Computed values

## SiH2SiH2 adsorbed on Ni-terminated δ-Ni2Si(100) (axes b < a < c) precovered with 13.4 Si per nm², A = 1.05 nm²
rev-vdW-DF2 results
remark: the surface itself rearranges
minimum Si(ads)-Si(surf) bond distance: 2.35 angstrom
silicon–hydrogen bond length in the adsorbate: 1.50 angstrom
d(Si–Si) in the adsorbate: 2.36 angstrom

## atomic Si on Si-precovered Ru(0001) (11.8 Si/nm²), A = 1.02 nm²
rev-vdW-DF2 results
remark: the layer has a lower arrangement that the search missed
minimum Si(ads)-Si(surf) bond distance: 2.35 angstrom
minimum adsorbate–surface Si–Ru distance: 2.86 angstrom

## SiH3/IrSi(011) (b < a < c setting, Si-terminated) with 7.6 Si/nm² preadsorbed, A = 1.57 nm²
rev-vdW-DF2 results
minimum Si(ads)-Si(surf) bond distance: 2.35 angstrom
longest intra-adsorbate Si-H bond length: 1.50 angstrom